DFT results

Task: estimate the r2SCAN + SOC + Boltzmann transport with a constant mean free path result for B1 HfN (structure optimized with r2SCAN) (remark: the same calculation in r2SCAN missed its lab check).
Answer: 295 K ordinary Hall coeff. (low field, − for electrons, + for holes) -1.12 ×10⁻¹⁰ m³/C

Q: What does r2SCAN + SOC + Boltzmann transport with a constant relaxation time give for Cu2Mo3Se4 [P-1] (r2SCAN-relaxed structure, a < b < c) (remark: the same calculation in r2SCAN missed its lab check on Hall coefficients for a constant mean free path; the mean Hall coefficient's sign depends on the scattering that is assumed; so anisotropic that a polycrystal's value can lie far from the mean)?
A: The low-field ordinary Hall constant at 295 K, averaged over field directions (positive if hole-like) is -18.1 ×10⁻¹⁰ m³/C.

Q: What does PBEsol + Boltzmann transport with a constant relaxation time give for CaRh6As4 [P-6m2] (structure optimized with r2SCAN) (remark: the same calculation in r2SCAN missed its lab check on Hall coefficients for a constant mean free path)?
A: The low-field ordinary Hall constant at 295 K for a field applied along the a direction (positive if hole-like) is -2.17 ×10⁻¹⁰ m³/C, the ordinary part of the weak-field Hall coefficient at 295 K for H//c (RH < 0 if electron-like) is 0.892 ×10⁻¹⁰ m³/C and the low-field ordinary Hall constant at 295 K, averaged over field directions (positive if hole-like) is -1.15 ×10⁻¹⁰ m³/C.

Q: What does HSE06 + Boltzmann transport with a constant mean free path give for Lu4B3C4 [P-1] (r2SCAN-relaxed structure, a < b < c) (remark: the same calculation in r2SCAN missed its lab check; the mean Hall coefficient's sign depends on the scattering that is assumed; so anisotropic that a polycrystal's value can lie far from the mean)?
A: The low-field ordinary Hall constant at 295 K, averaged over field directions (positive if hole-like) is -0.163 ×10⁻¹⁰ m³/C.

Q: What does HSE06 + Boltzmann transport with a constant relaxation time give for Pt7Cu [Fm-3m] (structure optimized with r2SCAN) (remark: the same calculation in r2SCAN missed its lab check on Hall coefficients for a constant mean free path; the mean Hall coefficient's sign depends on the scattering that is assumed)?
A: The 295 K ordinary Hall coeff. (low field, − for electrons, + for holes) is -0.745 ×10⁻¹⁰ m³/C.

Task: estimate the r2SCAN + Boltzmann transport with a constant mean free path result for Pt3Al [Pm-3m] (structure optimized with r2SCAN) (remark: this method missed its lab check; the lattice has imaginary phonons at 295 K in one or more functionals).
Answer: 295 K ordinary Hall coeff. (low field, − for electrons, + for holes) 1.96 ×10⁻¹⁰ m³/C

Q: What does LAK + Boltzmann transport with a constant relaxation time give for Co4SnSb12 [Im-3] (r2SCAN structure) (remark: the same calculation in r2SCAN missed its lab check on Hall coefficients for a constant mean free path)?
A: The 295 K ordinary Hall coeff. (low field, − for electrons, + for holes) is -3.46 ×10⁻¹⁰ m³/C.

Q: What does HSE06 + Boltzmann transport with a constant mean free path give for HfP2 [Pnma] (r2SCAN-relaxed structure, b < a < c) (remark: the same calculation in r2SCAN missed its lab check; the mean Hall coefficient's sign depends on the scattering that is assumed; so anisotropic that a polycrystal's value can lie far from the mean)?
A: The low-field ordinary Hall constant at 295 K for a field applied along the a direction (positive if hole-like) is 35.4 ×10⁻¹⁰ m³/C, the ordinary RH at 295 K (H ∥ b, low-field limit, negative if electron-like) is -29.0 ×10⁻¹⁰ m³/C, the ordinary part of the weak-field Hall coefficient at 295 K for H//c (RH < 0 if electron-like) is 11.8 ×10⁻¹⁰ m³/C and the low-field ordinary Hall constant at 295 K, averaged over field directions (positive if hole-like) is 6.08 ×10⁻¹⁰ m³/C.